Simulation summary

When an isolated 2.28 nm thick (112) slab of tetragonal titanium trialuminide (Al3Ti) (I4/mmm) (D0₂₂ structure, 10 atomic layers) is calculated with RPBE on rescaled r2SCAN geometries (remark: functionals differ widely on its moments), the largest atomic moment, m_max is 0.00 Bohr magnetons.

When the gas-phase protolysis Al(CH3)2Cl + CH3CH2OH → Al(CH3CH2O)(CH3)2 + HCl is calculated with ωB97M-V//ωB97X-D3(BJ), the 298 K reaction enthalpy is 27.5 kJ mol⁻¹, the reaction free energy ΔG at 100 °C and 1 bar is 34.2 kJ mol⁻¹, the reaction free energy ΔG at 200 °C and 1 bar is 36.6 kJ mol⁻¹, the reaction free energy ΔG at 300 °C and 1 bar is 39.0 kJ mol⁻¹ and the reaction free energy ΔG at 400 °C and 1 bar is 41.4 kJ mol⁻¹.

We ran ωB97M-V/SMD//B3LYP-D4 with no outer waters on the aqueous [Ce(SO4)(H2O)7]²⁺ ion (tricapped trigonal prismatic, singlet, ligand bound by 2 sulfuryl O; ligand, in any protonation state: sulfate) and found that its lowest Wiberg bond order from Ce to the ligand's sulfuryl O is 0.65, its highest Wiberg bond order from Ce to the ligand's sulfuryl O is 0.70, its smallest Ce–O(water) Wiberg bond index (WBI) is 0.39 and its largest Ce–water Wiberg bond order is 0.42.

When diamond (space group Fd-3m) doped with 0.781 at.% substitutional silicon on carbon sites (1.4×10²¹ atoms/cm³) (neutral dopants in a periodic supercell, lattice constants fixed at the undoped r2SCAN values, -43m site symmetry) is calculated with DFT (r2SCAN) (remark: not checked against measurements), the mean radius R_1 of the first coordination shell of Si is 1.717 Å, the distance of Si from the ideal lattice position is 0.00 Å and the mean bond distance between the atom to be replaced and its first neighbours in the perfect host crystal is 1.541 Å.

When the etch step (*Ge)(*Si)(*SiH)Ge(OH) + H2O(g) + H2O(g) → (*Ge)(*Si)Ge(OH)2 + *SiH2 + H2O(g) (H2O breaking the Ge-Si dimer bond, with a second H2O as the proton's relay) on Si0.5Ge0.5(100)(2×1) with two H per dimer (one on each atom) (bond cleavage at the Ge initially bound to O (1.81 Å), Si (2.40 Å), Si (2.48 Å) and Ge (2.45 Å), the broken bond being 2.48 Å long, 1.22 nm² cell) is calculated with HSE06-D3(BJ)//r2SCAN+rVV10 with a ωB97M-V cluster correction (remark: r2SCAN+rVV10 missed its lab check on barriers; a higher saddle may lie on the way; a lower path may exist; one random arrangement of the alloy; the saddle covers only part of the step), the E(TS) − E(adsorbed reactants) is 1.61 eV, the transition-state energy relative to the separated reactants is 0.69 eV and the transition-state energy relative to the adsorbed products is 1.46 eV.

We ran LAK ΔSCF on r2SCAN geometries on a Ga atom (neighbours O at 1.85, 1.86, 2.06 and 2.11 Å; H at 1.62 Å; nearest metal In at 3.07 Å; 1.62 Å from the defect) at an O vacancy holding two H (charge 0; as two H on metals; the missing O was bonded to 3 In and 1 Ga; nearest metals Ga at 1.8 Å, In at 2.3 Å, In at 2.4 Å, In at 2.5 Å and In at 3.6 Å) in amorphous multicomponent oxide with In, Ga and Zn cations in a mole ratio of 10:1:1 (remark: not checked against measurements; a learned potential made the glass; includes a lasting rearrangement of the glass) and found that its Ga 2p core-level binding energy shift relative to the Ga average in the defect-free film is 0.03 eV.

When the gas-phase dissociation ZrH(vinyl)3⁻ (rearranged) → ZrH(vinyl)2⁻ (rearranged) + C2H3 is calculated with ωB97M-V//ωB97X-D3(BJ) (remark: not checked against measurements; a ground state's spin is unsure), the dissociation energy at 0 K is 3.34 eV.

When the complex formed by substitutional As on the N site and substitutional Mn on the Ga site in α-gallium nitride (charge +2, spin 1, about C3v symmetry, nucleus: Ga with 3 N at 1.92 Å and 1 As at 2.32 Å, 3.8 Å from the atom with the most spin, mean of 3 alike) is calculated with hybrid DFT (HSE06) (remark: the isotropic part lacks core polarization), the smallest-magnitude principal value of the ⁶⁹Ga hyperfine tensor is 10.4 MHz, the ⁶⁹Ga principal hyperfine coupling constant (second largest in magnitude) is 10.8 MHz and the largest-magnitude principal value of the ⁶⁹Ga hyperfine tensor is 12.5 MHz.

We ran HSE06 on r2SCAN geometries on interstitial B at the C core of the basal 90° Shockley partial in SiC (P63mc) (4H polytype, Burgers vector 1/3⟨1-100⟩, line along ⟨11-20⟩, glide plane (0001), core structure: glide set, with the double-period reconstruction, one defect per 12.3 Å of line) (remark: the same calculation in r2SCAN missed its lab check in Si; the core shifts or is rebuilt, so it depends on the defects' spacing) and found that its binding energy to the dislocation (positive = attractive) at a Fermi level 0.49 eV above the VBM is 3.09 eV and its binding energy to the dislocation (positive = attractive) at a Fermi level 2.91 eV above the VBM is 7.13 eV.

When the ligand transfer F* + B(CH3)3 → CH3* + BF(CH3)2, which hands CH3 to a top Si atom (originally bonded to 3 O and 1 F) on amorphous SiO2 with 4.1×10¹⁴ F atoms/cm² (1.45 nm² surface cell) is calculated with HSE06-D3(BJ)//r2SCAN+rVV10 (remark: r2SCAN+rVV10 missed its lab check on barriers; one patch of a glass that a learned potential made; the surface is metastable, as it has a lower form), the forward activation barrier starting from the adsorbed reactant is 2.04 eV, the transition-state energy relative to the separated reactants is 1.56 eV, the E_TS − E_products(ads) is 2.19 eV and the overall energy barrier, desorption included (largest energy rise from any state to any later state) is 2.04 eV.

When (benzene)(1,3-cyclohexadiene)ruthenium adsorbed on bare W(110) (undissociated, 0.88 molecules/nm²) is calculated with vdW-DF2 (remark: partly dissociated, with a bond stretched by over 18%), the length of the shortest adsorbate-to-surface Ru-W bond is 2.43 Å.

We ran DFT (r2SCAN) on N bound to the Ti vacancy in hexagonal pentatitanium trisilicide (Ti5Si3) (P6_3/mcm) (energetically preferred Ti site, 5 Ti in the coordination shell of N) (remark: rough, from a coarse k-mesh) and found that its relaxation volume is -1.5 Å^3.

We ran r2SCAN on HSE06 geometries on substitutional Mn on the Al site in corundum (aluminum oxide) (charge 0, spin 2, about C1 symmetry, nucleus: Al with 6 O at 1.85 to 1.97 Å, 2.81 Å from the atom with the most spin) and found that its spin density integrated over the atom's Voronoi cell is 0.002 electrons.

When the reactant complex of the gas-phase ligand exchange SiH2(CH3)(N(CH3)2) + BH3 → SiH3N(CH3)2 + BH2CH3 (spin singlet) is calculated with ωB97M-V//ωB97X-D3(BJ) (remark: not checked against measurements), the enthalpy minus the summed enthalpies of the isolated reactants, all at 298 K is -138.4 kJ mol⁻¹.

We ran rev-vdW-DF2 on an ordered monolayer of the amine C6H7N (R-NH2 → RNH2*, R = phenyl) on unmodified RuAl (110) surface (Γ = 3.19 molecules nm⁻², 2/cell) (remark: not checked against measurements; r2SCAN+rVV10's magnetism here may be an artefact) and found that its WF of the uncoated surface is 4.95 eV.

When gaseous NEtMe2 (name: ethyldimethylamine) is calculated with binary-encounter-Bethe (BEB) theory on G0W0 levels//ωB97X-D3(BJ) (remark: not checked against measurements), the rate coefficient for ionization by electron impact (Maxwell–Boltzmann distribution, k_BT_e = 2 eV) is 3.5e-16 m³/s, the rate coefficient for ionization by electron impact (Maxwell–Boltzmann distribution, k_BT_e = 3 eV) is 2.7e-15 m³/s, the rate coefficient for ionization by electron impact (Maxwell–Boltzmann distribution, k_BT_e = 5 eV) is 1.8e-14 m³/s and the rate coefficient for ionization by electron impact (Maxwell–Boltzmann distribution, k_BT_e = 10 eV) is 9.7e-14 m³/s.

When an In atom (bonded to 2 O of the surface) of the adsorbed product of the step O-H* + InCp → O-In* + CpH on (0001) face of wurtzite-structure ZnO after hydroxylation, carrying 5.6 OH bridges per nm² (coverage = 0.92/nm2) is calculated with r2SCAN on r2SCAN+rVV10 geometries (remark: the slab has an unscreened polarization field; the product may have lower forms), the net Bader charge of the indium atom in the ground state is 0.68 e, the Bader charge of In with the core hole (hole charge included) is 1.32 e and the extra electrons in the adsorbate's Bader volumes with the core hole relative to the ground state (overestimate of charge transfer) is 0.36.

When a Ga atom (bonded to 5 O; 3.66 Å from the defect) at an O vacancy holding one H (charge -1; as H on metal; the missing O was bonded to 3 In and 1 Ga; nearest metals Ga at 1.8 Å, In at 2.2 Å, In at 2.4 Å, In at 2.7 Å and Ga at 2.8 Å) in In-Ga-O in the amorphous phase (In:Ga at. ratio 1:2) is calculated with HSE06 on r2SCAN geometries (remark: such values missed their lab check; a learned potential made the glass; metals trap two of the electrons, and in HSE06 such forms are almost never as stable as charge +1; includes a lasting rearrangement of the glass; the sign means little, as η is near 1), the nuclear quadrupole coupling constant C_Q of ⁷¹Ga is 8.6 MHz.

When an O atom (bonded to 3 In and 1 Zn; 3.04 Å from the defect) at an O vacancy with one H 2.4 Å away (charge -1; as H on metal; the missing O was bonded to 2 In, 1 Ga and 1 Zn; the metals nearest to the vacant site are In at 1.5 Å, In at 1.8 Å, Zn at 2.6 Å, Ga at 2.9 Å and Zn at 3.7 Å) in amorphous multicomponent oxide with In, Ga and Zn cations in a mole ratio of 5:1:3 is calculated with DFT (r2SCAN) (remark: such values missed their lab check; a learned potential made the glass; it may ionize in a larger cell; metals trap two of the electrons, and in HSE06 such forms are almost never as stable as charge +1), the ¹⁷O NMR quadrupolar coupling parameter C_Q is -1.52 MHz and the asymmetry parameter of the nuclear quadrupole interaction is 0.80.

We ran r2SCAN+rVV10 on the band of the antisymmetric deformation of CH3 bonded to C (mixed with the antisymmetric deformation of CH3 bonded to N; scissor of CH2 bonded to C and N; 7 modes per cell) at the reacting site after the step N-H* + Hf(NEtMe)4 → N-Hf(NEtMe)3* + HNEtMe on dimerized Si(100)-(2×1) slab with one Si–NH2 and one Si–H bond per dimer (all Si–NH2 on the same side of the row) (cell area 1.2 nm²) (remark: the product may have lower forms) and found that its position of the band's lowest-lying mode in the harmonic approximation is 1460 cm^-1 and its highest harmonic frequency in the band is 1495 cm^-1.

We ran RPBE//r2SCAN+rVV10 on the etch reaction MgF2(s) + N2H4(g) → MgF2(N2H4)(g) of MgF2 (bulk) (P42/mnm) (remark: only r2SCAN+rVV10 has a lab check's verdict) and found that its overall energy of reaction per atom etched is 1.96 eV.

We ran PBE0-D3(BJ)//ωB97X-D3(BJ) on an intermediate complex in the gas-phase insertion reaction of HfCl4 with SiHCl forming Hf(SiHCl2)Cl3 (singlet spin state, has both the bonds the reaction breaks and those it forms, lies off the path) (remark: not checked against measurements) and found that its enthalpy minus the summed enthalpies of the isolated reactants, all at 298 K is -108.6 kJ mol⁻¹.

When the complex formed by substitutional Al on the Zr site and substitutional Y on the Zr site in HZO (HfZrO4) (Pc) (polar orthorhombic phase, Hf and Zr in alternate (001) planes, charge -1, spin 1/2, about C1 symmetry, nucleus: Y with 8 O at 2.14 to 3.04 Å, part of the defect, 2.58 Å from the atom with the most spin) is calculated with hybrid DFT (HSE06) (remark: this charge is never the stable one; the isotropic part lacks core polarization), the ⁸⁹Y Fermi contact coupling a_iso is 0.30 MHz and the ⁸⁹Y dipolar hyperfine coupling constant T (A∥ = A_iso + 2T) is -0.89 MHz.

We ran r2SCAN ΔSCF on r2SCAN+rVV10 geometries on a C atom (bonded to H, 2 C and Ru; one of 7 alike) of intact adsorbed RuCp2 on bare β-Si3N4 (0001) surface (coverage = 0.67/nm2) (remark: its lab check passed, but had no case like this; the surface is metastable, as it has a lower form; partly dissociated, with a bond stretched by over 18%) and found that its C 1s BE (vs. E_vac of the adsorbate-free surface, one-point calibration to experiment) is 290.84 eV.